Relaxed structures from a DFT study of SiI2CH3 adsorbed on Si/Ti-terminated Ti5Si3(0001)

They can include metastable forms and reference structures, such as a clean host or a free molecule. Learned potentials proposed many of the starting structures, and made any amorphous part.

A slab (CH3I2Si37Ti54, net moment 2 μB), relaxed in rev-vdW-DF2 with the first 48 atoms held:
97
Lattice="12.894 0 0 -6.447 11.1665 0 0 0 25" pbc="T T F"
Si 6.447 0.807 6
Si 2.525 1.458 6
Si 10.369 1.458 6
Ti 0 1.858 6
Ti 4.838 2.793 6
Ti 8.056 2.793 6
Si 0 4.529 6
Si 3.922 5.18 6
Si 8.972 5.18 6
Ti 6.447 5.58 6
Ti -1.609 6.515 6
Ti 1.609 6.515 6
Si 6.447 8.251 6
Si -2.525 8.902 6
Si 2.525 8.902 6
Ti 0 9.303 6
Ti -4.838 10.237 6
Ti 4.838 10.237 6
Ti 4.298 0 7.276
Ti 8.596 0 7.276
Ti -2.149 3.722 7.276
Ti 2.149 3.722 7.276
Ti -4.298 7.444 7.276
Ti 4.298 7.444 7.276
Ti 1.609 0.929 8.552
Ti 11.285 0.929 8.552
Ti 6.447 1.864 8.552
Si 3.922 2.264 8.552
Si 8.972 2.264 8.552
Si 0 2.915 8.552
Ti 4.838 4.651 8.552
Ti 8.056 4.651 8.552
Ti 0 5.586 8.552
Si -2.525 5.987 8.552
Si 2.525 5.987 8.552
Si 6.447 6.637 8.552
Ti -1.609 8.373 8.552
Ti 1.609 8.373 8.552
Ti 6.447 9.308 8.552
Si -3.922 9.709 8.552
Si 3.922 9.709 8.552
Si 0 10.36 8.552
Ti 4.298 0 9.829
Ti 8.596 0 9.829
Ti -2.149 3.722 9.829
Ti 2.149 3.722 9.829
Ti -4.298 7.444 9.829
Ti 4.298 7.444 9.829
Ti -1.581 6.532 11.048
Ti 1.584 6.533 11.047
Ti 0.003 9.271 11.048
Si 6.447 0.763 11.111
Si 2.548 1.471 11.079
Si 10.344 1.47 11.075
Ti -0.001 1.818 11.063
Ti 4.865 2.809 11.09
Ti 8.029 2.809 11.088
Si 0 4.496 11.142
Si 3.884 5.202 11.112
Si 9.013 5.203 11.119
Ti 6.447 5.549 11.091
Si 6.445 8.225 11.074
Si -2.555 8.919 11.143
Si 2.557 8.92 11.106
Ti -4.874 10.258 11.062
Ti 4.869 10.256 11.066
Ti 4.277 0.02 12.534
Ti 8.615 0.017 12.533
Ti 2.154 3.694 12.533
Ti 10.741 3.683 12.53
Ti 4.324 7.454 12.534
Ti 8.557 7.459 12.53
Ti 1.628 0.94 13.46
Ti 11.269 0.942 13.457
Ti 6.446 1.862 13.474
Ti 8.05 4.647 13.479
Ti 4.834 4.652 13.475
Ti 1.629 8.385 13.51
Ti 6.45 9.291 13.456
Si 0.001 2.857 13.647
Ti -0.014 5.561 13.61
Si -2.538 5.98 13.569
Si 2.517 5.994 13.588
Ti -1.64 8.375 13.611
Si -3.971 9.739 13.643
Si 3.97 9.737 13.644
Si 0.001 10.35 13.59
Si 3.957 2.285 13.71
Si 8.933 2.283 13.707
Si 6.443 6.594 13.712
Si 0.114 7.513 15.378
H 2.369 8.814 15.556
C 1.589 8.372 16.231
I 0.019 5.155 16.491
I -1.979 8.603 16.492
H 1.227 9.212 16.839
H 2.126 7.646 16.856

A slab (CH3I2Si37Ti54, net moment 2 μB), relaxed in rev-vdW-DF2 with the first 48 atoms held:
97
Lattice="12.894 0 0 -6.447 11.1665 0 0 0 25" pbc="T T F"
Si 6.447 0.807 6
Si 2.525 1.458 6
Si 10.369 1.458 6
Ti 0 1.858 6
Ti 4.838 2.793 6
Ti 8.056 2.793 6
Si 0 4.529 6
Si 3.922 5.18 6
Si 8.972 5.18 6
Ti 6.447 5.58 6
Ti -1.609 6.515 6
Ti 1.609 6.515 6
Si 6.447 8.251 6
Si -2.525 8.902 6
Si 2.525 8.902 6
Ti 0 9.303 6
Ti -4.838 10.237 6
Ti 4.838 10.237 6
Ti 4.298 0 7.276
Ti 8.596 0 7.276
Ti -2.149 3.722 7.276
Ti 2.149 3.722 7.276
Ti -4.298 7.444 7.276
Ti 4.298 7.444 7.276
Ti 1.609 0.929 8.552
Ti 11.285 0.929 8.552
Ti 6.447 1.864 8.552
Si 3.922 2.264 8.552
Si 8.972 2.264 8.552
Si 0 2.915 8.552
Ti 4.838 4.651 8.552
Ti 8.056 4.651 8.552
Ti 0 5.586 8.552
Si -2.525 5.987 8.552
Si 2.525 5.987 8.552
Si 6.447 6.637 8.552
Ti -1.609 8.373 8.552
Ti 1.609 8.373 8.552
Ti 6.447 9.308 8.552
Si -3.922 9.709 8.552
Si 3.922 9.709 8.552
Si 0 10.36 8.552
Ti 4.298 0 9.829
Ti 8.596 0 9.829
Ti -2.149 3.722 9.829
Ti 2.149 3.722 9.829
Ti -4.298 7.444 9.829
Ti 4.298 7.444 9.829
Ti -1.584 6.533 11.048
Ti 1.581 6.532 11.047
Ti -0.003 9.272 11.049
Si 6.447 0.763 11.111
Si 2.549 1.47 11.074
Si 10.345 1.472 11.08
Ti 0 1.818 11.063
Ti 4.864 2.809 11.09
Ti 8.029 2.809 11.088
Si 0 4.496 11.141
Si 3.88 5.204 11.119
Si 9.009 5.202 11.111
Ti 6.446 5.549 11.09
Si 6.449 8.224 11.074
Si -2.557 8.921 11.107
Si 2.554 8.918 11.141
Ti -4.87 10.256 11.064
Ti 4.873 10.257 11.063
Ti 4.279 0.019 12.534
Ti 8.617 0.017 12.533
Ti 2.154 3.681 12.53
Ti 10.741 3.696 12.533
Ti 4.336 7.461 12.53
Ti 8.57 7.452 12.534
Ti 1.623 0.94 13.456
Ti 11.263 0.942 13.462
Ti 6.448 1.863 13.474
Ti 4.844 4.648 13.479
Ti 8.058 4.65 13.474
Ti -1.629 8.385 13.51
Ti 6.445 9.291 13.456
Si -0.001 2.857 13.647
Ti 0.013 5.56 13.61
Si -2.518 5.994 13.591
Si 2.537 5.98 13.567
Ti 1.639 8.375 13.61
Si -3.968 9.736 13.642
Si 3.972 9.739 13.647
Si -0.003 10.35 13.591
Si 3.961 2.283 13.711
Si 8.937 2.284 13.705
Si 6.45 6.595 13.711
Si -0.115 7.511 15.379
H -2.371 8.812 15.559
C -1.595 8.363 16.232
I -0.019 5.152 16.49
I 1.974 8.608 16.491
H -2.136 7.631 16.848
H -1.236 9.195 16.852

A slab (CH3I2Si37Ti54, net moment 2.6 μB), relaxed in rev-vdW-DF2 with the first 48 atoms held:
97
Lattice="12.894 0 0 -6.447 11.1665 0 0 0 25" pbc="T T F"
Si 6.447 0.807 6
Si 2.525 1.458 6
Si 10.369 1.458 6
Ti 0 1.858 6
Ti 4.838 2.793 6
Ti 8.056 2.793 6
Si 0 4.529 6
Si 3.922 5.18 6
Si 8.972 5.18 6
Ti 6.447 5.58 6
Ti -1.609 6.515 6
Ti 1.609 6.515 6
Si 6.447 8.251 6
Si -2.525 8.902 6
Si 2.525 8.902 6
Ti 0 9.303 6
Ti -4.838 10.237 6
Ti 4.838 10.237 6
Ti 4.298 0 7.276
Ti 8.596 0 7.276
Ti -2.149 3.722 7.276
Ti 2.149 3.722 7.276
Ti -4.298 7.444 7.276
Ti 4.298 7.444 7.276
Ti 1.609 0.929 8.552
Ti 11.285 0.929 8.552
Ti 6.447 1.864 8.552
Si 3.922 2.264 8.552
Si 8.972 2.264 8.552
Si 0 2.915 8.552
Ti 4.838 4.651 8.552
Ti 8.056 4.651 8.552
Ti 0 5.586 8.552
Si -2.525 5.987 8.552
Si 2.525 5.987 8.552
Si 6.447 6.637 8.552
Ti -1.609 8.373 8.552
Ti 1.609 8.373 8.552
Ti 6.447 9.308 8.552
Si -3.922 9.709 8.552
Si 3.922 9.709 8.552
Si 0 10.36 8.552
Ti 4.298 0 9.829
Ti 8.596 0 9.829
Ti -2.149 3.722 9.829
Ti 2.149 3.722 9.829
Ti -4.298 7.444 9.829
Ti 4.298 7.444 9.829
Ti -0.003 1.827 11.049
Ti -4.867 10.254 11.047
Ti 4.863 10.255 11.048
Si 6.448 0.78 11.074
Si 2.554 1.474 11.142
Si 10.337 1.476 11.107
Ti 4.873 2.813 11.063
Ti 8.024 2.811 11.064
Si 0 4.486 11.111
Si 3.897 5.194 11.08
Si 8.996 5.192 11.074
Ti 6.447 5.54 11.063
Ti -1.582 6.532 11.09
Ti 1.582 6.531 11.088
Si 6.447 8.218 11.141
Si -2.567 8.926 11.119
Si 2.562 8.924 11.111
Ti -0.001 9.271 11.09
Ti 4.336 0.016 12.53
Ti 8.57 0.007 12.534
Ti 2.169 3.738 12.533
Ti 10.726 3.741 12.534
Ti 4.294 7.418 12.533
Ti 8.601 7.403 12.53
Ti 11.265 0.939 13.51
Ti 6.445 1.847 13.456
Ti 4.817 4.663 13.462
Ti 8.07 4.661 13.456
Ti 0.001 5.585 13.475
Ti -1.603 8.37 13.479
Ti 1.61 8.372 13.474
Ti 1.638 0.93 13.611
Si 3.972 2.294 13.647
Si 8.926 2.291 13.642
Si -0.003 2.906 13.591
Si 6.446 6.578 13.647
Ti 6.46 9.281 13.61
Si -3.91 9.702 13.567
Si 3.929 9.715 13.591
Si -2.486 6.005 13.711
Si 2.491 6.006 13.704
Si 0.003 10.317 13.71
Si 12.777 0.064 15.38
H 10.522 1.361 15.558
C 11.297 0.914 16.234
I 1.973 1.163 16.491
I 6.428 8.871 16.49
H 10.756 0.183 16.849
H 11.656 1.749 16.852
